{"compound": "O DB with two Hf back bonds near the amorphous HfO2/monolayer MoS2 interface", "system": "1.2 Å into the a-HfO2 from interface 2", "method": "TASK", "remark": "one site in one model; a metastable level in HSE06; the same calculation in HSE06 missed its lab check", "Fermi level at the 0/-1 charge-state crossover, relative to the monolayer MoS2 VBM [eV]": 0.01}
{"compound": "SiHI3 adsorbed on Si/Ti-terminated C54-TiSi2(131) (axes a < b < c)", "method": "detailed balance with unit sticking on optB88-vdW//rev-vdW-DF2", "remark": "the same calculation in rev-vdW-DF2 missed its lab check on binding energies; some starts fell apart, so it may be short-lived", "log10 of the thermal desorption rate constant k_des in s⁻¹ at 200 °C": -14.2, "log10 of the thermal desorption rate constant k_des in s⁻¹ at 300 °C": -8.9, "log10 of the thermal desorption rate constant k_des in s⁻¹ at 400 °C": -5.1}
{"compound": "wurtzite GaN", "space_group": "P6_3mc, No. 186", "system": "Cd-Fe pair (Cd_Ga–Fe_Ga), ground-state configuration in each charge state", "method": "DD-r2SCAN", "remark": "its two charges lie on unlike sites or axes; not checked against measurements", "(0/−1) thermodynamic transition level above the valence band edge [eV]": 0.99, "d(ET − EV)/dp, 0/-1 level [meV/GPa]": 7, "pressure derivative of the (0/-1) level depth below the conduction-band minimum [meV/GPa]": 30}
{"compound": "solid Fe(C6H6O)(CO)3 (C6H6O has SMILES C=c1ccoc1=C)", "system": "P2/c phase, molecular solid, 4 formula units in each primitive cell", "method": "r2SCAN-D4//rev-vdW-DF2", "remark": "the same calculation in rev-vdW-DF2 missed its lab check on differences between like compounds", "magnitude of the static lattice energy (vibrations neglected) [kJ mol⁻¹]": 76.2, "sublimation enthalpy ΔH_sub at 298 K [kJ mol⁻¹]": 70.8, "van der Waals (D4) contribution to the static-lattice sublimation energy [kJ mol⁻¹]": 44.8}
{"compound": "amorphous phase of In-Ga-Zn-O with 1:4:1 cation stoichiometry", "system": "Ga atom (with a share of the trapped electrons; neighbours O at 1.88, 1.94 and 1.96 Å; nearest metal Ga at 2.59 Å; 1.41 Å from the defect) at an O vacancy (charge 0; the missing O was bonded to 3 Ga and 1 Zn; nearest metals Ga at 1.4 Å, Ga at 1.8 Å, Ga at 2.4 Å, Zn at 2.5 Å and Ga at 3.7 Å)", "method": "r2SCAN", "remark": "not checked against measurements; a learned potential made the glass; with the core hole its sign may differ", "ΔEB(Ga 1s, initial state) with respect to the pristine-film Ga average [eV]": -0.20, "defect-induced initial-state shift in the Ga 1s binding energy of the same atom [eV]": -0.12}
{"compound": "amorphous Ga-Zn oxide (Ga:Zn = 1:5)", "system": "O atom (bonded to 4 Zn; 3.08 Å from the defect) at interstitial H (charge -1; as H on metal; nearest metals Zn at 1.7 Å, Zn at 1.8 Å, Zn at 2.9 Å, Zn at 3.0 Å and Ga at 3.1 Å)", "method": "r2SCAN", "remark": "not checked against measurements; a learned potential made the glass; usually not the lowest form at this charge; without the cell's charged background, about 0.2 eV higher per unit of positive charge; with the core hole its sign may differ", "ΔEB(O 1s, initial state) with respect to the pristine-film O average [eV]": -0.28, "defect-induced initial-state shift in the O 1s binding energy of the same atom [eV]": 0.07}
{"compound": "8-formula-unit perovskite CaTiO3 supercell with 1 La_Ca and 1 K_Ca", "system": "lowest arrangement found, stress-free, space group R3, pseudocubic axes a ≤ b ≤ c", "method": "r2SCAN+rVV10", "remark": "not checked against measurements; the perovskite cell's tilts and polarity may come from its cation order", "average bond angle at anions shared by neighboring octahedra [degrees]": 157.2}
{"compound": "monoclinic Ga2O3", "system": "In-Mg pair (In_Ga–Mg_Ga), charge +1, spin 1, on the Ga site with 6 O at a mean 2.00 Å and the Ga site with 6 O at a mean 2.00 Å, about C1 symmetry, nucleus: Ga with 6 O at 1.92 to 2.12 Å, 2.12 Å from the atom with the most spin", "method": "HSE06", "remark": "the isotropic part lacks core polarization", "smallest-magnitude principal value of the ⁶⁹Ga hyperfine tensor [MHz]": -18.5, "gallium-69 hyperfine parameter along the principal axis of second-strongest coupling [MHz]": -18.9, "largest-magnitude principal value of the ⁶⁹Ga hyperfine tensor [MHz]": -19.1}
{"compound": "amorphous InGaZnO4 slab bearing 6.9 OH per square nanometer of surface", "system": "band of the skeletal bend at SiH2 bonded to N and O (mixed with the skeletal bend at C bonded to three C and N; rock of CH3 bonded to C; one mode per cell) at the reacting site before the step O-SiH2(NHtBu)* + H2O → O-SiH2(OH)* + tBuNH2 (earlier: SiH2(NHtBu)2 binds at O-H and loses NHtBu as tBuNH2), 1.2 nm² supercell", "method": "r2SCAN+rVV10", "remark": "not checked against measurements; one small patch, and a learned potential made the glass", "out-of-plane IR intensity per cell [km/mol]": 1.5}
{"compound": "H-terminated Si(110) (apart from the reaction site)", "system": "band of the bend of SiH bonded to three Si (4 modes per cell) beside the reacting site before the step PH3(g) → PH2* + H* (at two bonded surface atoms (bare Ge and bare Ge)), 1.3 nm² supercell", "method": "PBEsol", "remark": "not checked against measurements", "out-of-plane IR intensity per cell [km/mol]": 1.5}
{"compound": "bare (100) face of TiN", "system": "Cl atom (bonded to W) of intact adsorbed WCl5, coverage = 0.86/nm2", "method": "r2SCAN on r2SCAN+rVV10 geometries", "ground-state q_Bader(Cl) [e]": -0.57}
{"compound": "amorphous ternary oxide containing indium and gallium in a mole ratio of 1 to 2", "system": "O atom (neighbours Ga at 1.82 Å (which has 4 O), In at 2.06 Å (5 O), In at 2.12 Å (6 O)), quenched structure 6, no defects, broadening of 1 eV, energy axis shifted so the ZnO peak matches experiment", "method": "LAK with a full core hole on r2SCAN geometries", "remark": "not checked against measurements; a learned potential made the glass", "absorption cross-section at the only O K-edge peak [Mb]": 1.00}
{"compound": "coherently strained Si0.5Ge0.5 on (001) silicon", "system": "Ge atom (bonded to 1 Si at 2.41 Å and 2 Ge at 2.46 to 2.52 Å; 2.1 Å from the defect's centre; 6.2 Å into the Si0.5Ge0.5 from the interface) at a Si vacancy (charge -1; spin moment 1 μB; 4.9 Å into the Si0.5Ge0.5 from the interface) in a stack", "method": "r2SCAN ΔSCF on HSE06 geometries", "remark": "atoms' shifts narrowly missed their lab check; one small model of the interface; the mean of any spin-split line", "EB(Ge 2p, with defect) − EB(Ge 2p, same atom without defect) [eV]": -0.75}
{"compound": "Al", "space_group": "Fm-3m, No. 225", "system": "random substitution of aluminum by tin, N_defects/N_sites = 5.8/100, static ions, directional average", "method": "r2SCAN + Kubo-Greenwood on PBEsol geometries", "electrical resistivity in the T → 0 limit [μΩ cm]": 2.2, "residual resistivity per unit defect concentration [μΩ cm per % of sites]": 0.38}
{"compound": "O-deficient orthorhombic Pca2_1 ZrO2 with uncompensated vacancies on 1.56% of the O sites", "system": "(001) film at 0% biaxial strain, Zr32O63 cell, lowest unconstrained path found for polarization reversal in 32 formula units", "method": "r2SCAN", "remark": "not checked against measurements; a path that begins at a vacancy wasn't tried", "ΔEsw (switching barrier) [meV per formula unit]": 34.8}
{"compound": "Cl_O defect in a-In-Ga-O (In/Ga = 1/5)", "system": "in place of an O atom that had three Ga nearest neighbors at 1.87, 1.91 and 1.92 Å", "method": "HISS", "remark": "a learned potential made the glass; not checked against measurements; one site in one model; one of its charges may have a lower form; includes a lasting rearrangement of the glass", "(+1/−1) thermodynamic transition level below the conduction band edge [eV]": -0.72}